NiSi (Pmmn), (010)-oriented surface, d_slab = 13.1 Å by DFT (PBEsol) => surface energy σ 1.9 J m⁻²
ordered CdSe0.2Te0.8 (R3m), (010)-oriented surface, d_slab = 4.5 Å by DFT (r2SCAN) (remark: doubtful: it includes the strain energy of another functional's geometry) => surface energy σ 0.2 J m⁻²
Ag2Y (I4/mmm), (100)-oriented surface, d_slab = 9.1 Å by PET-OMat-S (machine-learned potential) => surface energy σ 1.2 J m⁻²
ordered Ta0.5Nb0.5N (P-6m2), (11-20)-oriented surface, d_slab = 4.4 Å by DFT (PBE) (remark: doubtful: it includes the strain energy of another functional's geometry) => surface energy σ 3.0 J m⁻²
ordered Hf0.5Zr0.5O2 (Pc), (010)-oriented surface, d_slab = 15.7 Å by DFT (PBEsol) => surface energy σ 1.5 J m⁻²
VCr2Te4 (C2/m), (001)-oriented surface, d_slab = 12.3 Å by DFT (PBE) => surface energy σ 0.8 J m⁻²
Al3P2As (Imm2), (010)-oriented surface, d_slab = 11.8 Å by PET-OMat-S (machine-learned potential) => surface energy σ 0.9 J m⁻²
MoWTa (Fmm2), (100)-oriented surface, d_slab = 4.8 Å by PET-OMat-S (machine-learned potential) => surface energy σ 3.3 J m⁻²
ordered BaGe0.5Si0.5 (Amm2), (010)-oriented surface, d_slab = 7.5 Å by MACE-MPA-0 (machine-learned potential) => surface energy σ 0.7 J m⁻²
Cs2NaScF6 (Fm-3m), (110) surface, 9.1 Å film by DFT (PBE) (remark: doubtful: it includes the strain energy of another functional's geometry) => surface energy σ 0.4 J m⁻²
GeTe (Pnma), (001)-oriented surface, d_slab = 6.4 Å by DFT (PBEsol) (remark: doubtful: it includes the strain energy of another functional's geometry) => surface energy σ 0.4 J m⁻²
AlNi (R-3m), (11-20)-oriented surface, d_slab = 4.1 Å by DFT (PBEsol) => surface energy σ 2.0 J m⁻²
Cu2Zn (I4/mmm), (100) surface, 6.6 Å film by WC (remark: doubtful: it includes the strain energy of another functional's geometry) => surface energy σ 1.7 J m⁻²
arsenopyrite-type RuSbTe, (001)-oriented surface, d_slab = 9.1 Å by DFT (PBEsol) => surface energy σ 1.0 J m⁻²
ordered Ga0.2Al0.8As (Imm2), (100)-oriented surface, d_slab = 8.0 Å by MACE-MPA-0 (machine-learned potential) => surface energy σ 0.6 J m⁻²
B1 ZrN, (001)-oriented surface, d_slab = 6.9 Å by optB88-vdW (remark: doubtful: it includes the strain energy of another functional's geometry) => surface energy σ 1.7 J m⁻²
TiAl2 (Fm-3m), (111)-oriented surface, d_slab = 14.2 Å by EAM (force field) (remark: doubtful: the cells may differ in a second way, such as a distortion that only some of them made, so their differences needn't come from the stated change) => surface energy σ -0.9 J m⁻²
MnP-type PdSi (Pnma), (100)-oriented surface, d_slab = 8.3 Å by DFT (r2SCAN) => surface energy σ 1.7 J m⁻²
Bi2Sn6AuPd (P2), (001)-oriented surface, d_slab = 17.6 Å by PET-MAD-S 1.6 (machine-learned potential) => surface energy σ 0.4 J m⁻²
wurtzite MgTe, (10-10)-oriented surface, d_slab = 15.8 Å by DFT (PBE) (remark: doubtful: it includes the strain energy of another functional's geometry) => surface energy σ 0.3 J m⁻²
AlV (P-6m2), (11-20) surface, 6.8 Å film by PET-OMAD-S (machine-learned potential) => surface energy σ 2.1 J m⁻²
SnGeSTe (R3m), (11-20)-oriented surface, d_slab = 6.2 Å by DFT (PBEsol) => surface energy σ 0.4 J m⁻²
RuCoSi2 (P21), (100) surface, 9.1 Å film by DFT (PBEsol) => surface energy σ 2.7 J m⁻²
hcp Mg, (0001)-oriented surface, d_slab = 7.7 Å by EAM (force field) => surface energy σ 0.4 J m⁻² [experimental value: Mg (P63/mmc): mean surface energy 0.79 J/m²]